orthorhombic Nb5Mo (space group No. 65); DFT-r2SCAN; C_abs/V of a small sphere in water (400–700 nm): 12 μm²/μm³; C_abs/V of a small sphere in water (700–1350 nm): 4.2 μm²/μm³
tetragonal Ca6Al2N (space group No. 139); DFT-r2SCAN; C_abs/V of a small sphere in water (400–700 nm): 24 μm²/μm³; C_abs/V of a small sphere in water (700–1350 nm): 9.3 μm²/μm³
hexagonal Hf4AlC2Sb (space group No. 187); DFT-r2SCAN; C_abs/V of a small sphere in water (400–700 nm): 19 μm²/μm³; C_abs/V of a small sphere in water (700–1350 nm): 5.4 μm²/μm³
tetragonal V4Mo5Cr (space group No. 123); DFT-r2SCAN; C_abs/V of a small sphere in water (400–700 nm): 9.7 μm²/μm³; C_abs/V of a small sphere in water (700–1350 nm): 3.8 μm²/μm³
tetragonal CaRh2In2 (space group No. 127); DFT-r2SCAN; C_abs/V of a small sphere in water (400–700 nm): 19 μm²/μm³; C_abs/V of a small sphere in water (700–1350 nm): 5.9 μm²/μm³
tetragonal CrRh2Zn (space group No. 123); DFT-r2SCAN; C_abs/V of a small sphere in water (400–700 nm): 12 μm²/μm³; C_abs/V of a small sphere in water (700–1350 nm): 3.4 μm²/μm³
orthorhombic Sc6PdAl5 (space group No. 65); DFT-r2SCAN; C_abs/V of a small sphere in water (400–700 nm): 16 μm²/μm³; C_abs/V of a small sphere in water (700–1350 nm): 4.6 μm²/μm³
orthorhombic ThCu3Al2 (space group No. 65); DFT-r2SCAN; C_abs/V of a small sphere in water (400–700 nm): 15 μm²/μm³; C_abs/V of a small sphere in water (700–1350 nm): 4.4 μm²/μm³
Y8CoIr2 (space group C2/m); DFT-r2SCAN; C_abs/V of a small sphere in water (400–700 nm): 19 μm²/μm³; C_abs/V of a small sphere in water (700–1350 nm): 6.5 μm²/μm³
orthorhombic MgGaBi (space group No. 62); r²SCAN+rVV10; C_abs/V of a small sphere in water (400–700 nm): 10 μm²/μm³; C_abs/V of a small sphere in water (700–1350 nm): 2.0 μm²/μm³
Ta2Ni3Pt2 (space group C2/m); DFT-r2SCAN; C_abs/V of a small sphere in water (400–700 nm): 8.0 μm²/μm³; C_abs/V of a small sphere in water (700–1350 nm): 3.5 μm²/μm³
orthorhombic ScAg6Zn5 (space group No. 65); DFT-r2SCAN; C_abs/V of a small sphere in water (400–700 nm): 15 μm²/μm³; C_abs/V of a small sphere in water (700–1350 nm): 3.2 μm²/μm³
RhPtIn (space group P63/mmc); DFT-r2SCAN; C_abs/V of a small sphere in water (400–700 nm): 19 μm²/μm³; C_abs/V of a small sphere in water (700–1350 nm): 4.8 μm²/μm³
tetragonal Sc3ZrCo4 (space group No. 123); DFT-r2SCAN; C_abs/V of a small sphere in water (400–700 nm): 10 μm²/μm³; C_abs/V of a small sphere in water (700–1350 nm): 6.8 μm²/μm³
CmRhIr (space group Imma); DFT-r2SCAN; C_abs/V of a small sphere in water (400–700 nm): 13 μm²/μm³; C_abs/V of a small sphere in water (700–1350 nm): 2.9 μm²/μm³
cubic ScRuGa3 (space group No. 221); DFT-r2SCAN; C_abs/V of a small sphere in water (400–700 nm): 14 μm²/μm³; C_abs/V of a small sphere in water (700–1350 nm): 4.7 μm²/μm³